- adsorbed CH<sub>2</sub>CCCCH<sub>2</sub> on the Ru/Si-terminated (110) surface of CsCl-type RuSi: optB88-vdW//rev-vdW-DF2 (remark: the same calculation in rev-vdW-DF2 missed its lab check on binding energies) harmonic free energy of adsorption at 10 Pa (200 °C) -0.79 eV, harmonic free energy of adsorption at 10 Pa (300 °C) -0.48 eV, harmonic free energy of adsorption at 10 Pa (400 °C) -0.18 eV
- gaseous AgO⁻, triplet, anion of: silver monoxide: r²SCAN-D4//ωB97X-D3(BJ) (remark: the singlet is spin-contaminated, so the true gap is probably about twice this) electronic energy of the singlet relative to the triplet 0.12 eV
- Cu(100) (clean surface), surface Cu atom (bonded to 8 Cu, and to N of the adsorbate; 0.2 Å above the adsorbate-free surface's top heavy atom; one of 2 alike) beside the adsorbed product of the step SiMe3(NMe2) → SiMe3* + NMe2*, at a coverage of 0.99/nm²: PBEsol ΔSCF on r²SCAN+rVV10 geometries (remark: its lab check passed, but had no case like this; the product may have lower forms) core-level Cu 2p3/2 binding energy (from the Fermi level, calibrated to one measured line) 932.40 eV, core-level Cu 2p3/2 binding-energy shift (relative to the substrate's own line) -0.42 eV
- quartz (silicon(IV) oxide) (space group P3<sub>2</sub>21, #154), N in an interstitial position: G₀W₀@r²SCAN + r²SCAN relaxation energies (remark: a lower state may be missing; the host's gap may be too narrow; not converged with the cell's size; not checked against measurements) transition level above valence band (+1/0) 2.90 eV, transition level above valence band (0/-1) 5.84 eV
- diamond (carbon), substitutional Be impurity, net spin moment: 2 μB for charge 0, 1 μB for charge -1: HSE06 (remark: the spin is unsure) mass-weighted displacement ΔQ between the charge states (0/-1) 0.43 amu^½ Å, largest displacement of an atom between the charge states (0/-1) 0.09 Å
- Si-terminated IrSi(011) with one Ir atom 3.5 Å below the surface replaced by Zn, lattice parameters b < a < c: rev-vdW-DF2 (remark: a whole plane shifted sideways, so it may depend on the slab's size) height of Zn above the clean surface's top atoms -3.32 Å, displacement of Zn from the lattice site 0.21 Å, distance from Zn to the nearest Si 2.48 Å, distance from Zn to the nearest Ir 2.68 Å, Bader charge of Zn 0.39 e, largest displacement of a host atom 0.35 Å
- isolated Ir⁰–Hg⁰ atom pair, zero of energy at infinitely separated atoms, lowest electronic state obtained: scalar-relativistic Hartree-Fock (remark: not checked against measurements; lacks spin-orbit coupling, which matters here) interaction energy (2 Å apart) 5.838 eV, interaction energy (2.2 Å apart) 2.327 eV, interaction energy (2.4 Å apart) 0.863 eV, interaction energy (2.6 Å apart) 0.320 eV
- a parallel bilayer of WS2 midway between AbA BcB and AbA CaC stacking, sites lettered from the bottom, anions in capitals, doped by two symmetric gates, carriers at 300 K, atoms held fixed: LDA (remark: not checked against measurements) electronic free energy relative to AbA BcB stacking with 3×10¹³ electrons per cm² 17.44 meV per unit cell
- molecule of O<sub>2</sub> occupying an interstice of the amorphous Ga<sub>2</sub>O<sub>3</sub> network, next to a void, where at charge 0 it settles as triplet-state O<sub>2</sub>, both O atoms lacking metal bonds, Fermi level at the bottom of the conduction band, O<sub>2</sub> gas as the reference state: HSE06 (relaxed in HSE06) (remark: a learned potential made the glass; not checked against measurements, and a related check on crystals missed; without dispersion; one site in one model) formation energy (charge 0) 0.55 eV, formation energy (charge -1) -0.64 eV, formation energy (charge -2) -1.78 eV
- beta-Si3N4 (space group P63/m), P on Si's site, net spin 0 μB at charge +1 and 1 μB at charge 0: r2SCAN (remark: one charge is never the lowest (negative U); from an extrapolated curve; such barriers missed their lab check, and real ones can be far lower) classical capture barrier from the configuration-coordinate curves (electron capture at charge +1) 0.01 eV, Marcus capture barrier (electron capture at charge +1) 0.06 eV, Marcus capture barrier (hole capture at charge 0) 0.95 eV
- bcc Mo(211) under a thin melt-quenched SiO2 layer, layer of 39 atoms per nm², mean of 2 samples, 146 Å² surface cell: LAK + Boltzmann transport (remark: the same calculation in r2SCAN missed its lab check; a learned potential made the layer) diffuseness 1 - p of electron scattering (share of drift momentum lost, 0 if specular) 0.724, added resistivity times thickness per surface of a thick film (averaged over current directions) 8.59 μΩ cm nm, added resistivity times thickness per surface of a thick film (current along [1-1-1]) 7.68 μΩ cm nm, added resistivity times thickness per surface of a thick film (current along [01-1]) 9.49 μΩ cm nm
- clean alpha-Al<sub>2</sub>O<sub>3</sub> (0001), ordered monolayer of the thiol C12H10S (R-SH → RS* + H*, R = biphenyl-4-yl, H* on a surface anion), Γ = 3.41 molecules nm⁻², 2/cell: optB88-vdW on rev-vdW-DF2 geometries (remark: not checked against measurements) reaction energy per molecule (from the uncoated surface and the gas, negative if favourable) -2.30 eV
- the gas-phase ion-pair formation e⁻ + CHFCl → CFCl⁺ + H⁻ + e⁻: CCSD(T)//ωB97X-D3(BJ) (remark: not checked against measurements) thermochemical threshold energy at 0 K 12.61 eV
- first intermediate in the aqueous cleavage of the Si-O bond of Si(OSiH3)2(OCH3)-OSiH3 (a cluster model of SiO2) by water (helped by H3PO4), 3 further explicit waters, etchant at 1 mol/L, associative path; at this point: adduct: ωB97M-V/SMD//B3LYP-D4 Si-O Wiberg bond order (bond to the leaving group) 0.57, intrinsic atomic orbital charge on the central Si 1.86 e, intrinsic atomic orbital charge on the leaving O -1.00 e
- am-InGaZnO<sub>4</sub>, O atom (bonded to 1 In, 1 Ga and 2 Zn; to 1 In, 1 Ga and 1 Zn without the defect; 3.07 Å from the defect) at interstitial H (charge -1; as H on metal; nearest metals Ga at 1.7 Å, Zn at 1.7 Å, Ga at 3.0 Å, In at 3.3 Å and Ga at 3.4 Å): HSE06 on r²SCAN geometries (remark: such values missed their lab check; a learned potential made the glass; the structure isn't a minimum in HSE06; usually not the lowest form at this charge) quadrupole coupling C_Q of ¹⁷O -3.34 MHz
- Ru(acac) adsorbed on Ru(0001), acac: acetylacetonate: rev-vdW-DF2 (remark: this method missed its lab check) formation energy (against Ru(s), CH4(g), H2O(g) and H2(g)) 5.11 eV
- TiN(111), with a full layer of O in the places of the next N, and H on one O in three, reaction O-[C5H13O2Si]* + MoO2Cl2 → O-MoO2Cl* + [C5H13O2Si]Cl at a full inhibitor layer of trimethoxy(propyl)silane (bound by Si(nPr)(OMe)3 + H* → SiC5H13O2* + CH4O; 1.8 per nm²), 1.62 nm² cell: rev-vdW-DF2//r²SCAN+rVV10 (remark: not checked against measurements; a surface atom is drawn up, over an unknown barrier; from a constrained structure, not a true saddle; other bonds change too) transition-state energy (relative to the separated reactants) 0.43 eV
- NiAl (space group Pm-3m), free-standing 3.04 nm thick (110) film, 15 atomic layers, with 8.6 O atoms/nm² adsorbed in an ordered layer on the top face, 300 K, current along [001], by projection on atomic spheres: r2SCAN share of the ballistic conductance (layer 6 from the top, Al/Ni) 6.7 %, share of the ballistic conductance (layer 7 from the top, Al/Ni) 6.8 %, share of the ballistic conductance (layer 8 from the top, Al/Ni) 6.5 %, share of the ballistic conductance (layer 9 from the top, Al/Ni) 6.7 %, share of the ballistic conductance (layer 10 from the top, Al/Ni) 6.8 %, share of the ballistic conductance (layer 11 from the top, Al/Ni) 6.4 %
- the gas-phase dissociative electron attachment e⁻ + RuI2(CO)3 → RuI(CO)3 + I⁻: B2GP-PLYP-D3(BJ)//ωB97X-D3(BJ) (remark: not checked against measurements) thermochemical threshold energy at 0 K -0.74 eV
- insertion reaction SnCl<sub>4</sub> + SiCl<sub>2</sub> → Sn(SiCl<sub>3</sub>)Cl<sub>3</sub> in the gas phase: PBE0-D3(BJ)//ωB97X-D3(BJ) reaction enthalpy at 298 K -197.8 kJ/mol
- gas-phase dissociative electron attachment e⁻ + Mo(NtBu)H2 → Mo(NtBu)H + H⁻: r²SCAN-D4//ωB97X-D3(BJ) (remark: not checked against measurements) thermochemical threshold energy at 0 K 2.06 eV
- conversion of [Zn(H<sub>2</sub>O)<sub>6</sub>]²⁺ to dissolved [Zn(H<sub>2</sub>P<sub>2</sub>O<sub>7</sub>)(H<sub>2</sub>O)<sub>4</sub>] in water with uptake of one H<sub>2</sub>P<sub>2</sub>O<sub>7</sub>²⁻ and loss of 2 H<sub>2</sub>O, ligand, in any protonation state: pyrophosphate: ωB97M-V/SMD//B3LYP-D4 with no outer waters (remark: this method missed its lab check; the method's mean absolute error on like measurements is 8.1 log units) log10 of the binding constant at 25 °C 12.1, standard Gibbs energy of reaction at 25 °C -68.9 kJ/mol
- H/Si(100)-(2×1) at one H per dimer atom, reaction Si-H* + Ru(C6H6)(chd) → Si-Ru(chd)(C6H6·H)* (Ru(C6H6)(chd) = (benzene)(1,3-cyclohexadiene)ruthenium), 1.18 nm² of surface per supercell: r²SCAN+rVV10 (remark: not checked against measurements) reaction energy (from the separated reactants to the adsorbed products) -0.61 eV
- CsCl-type OsAl: HSE06 (remark: not checked against measurements) Fermi surface area summed over both spins 54.4 Å⁻², mean Fermi velocity 9.38 ×10⁵ m/s, density of states at the Fermi level 0.557 states/(eV atom)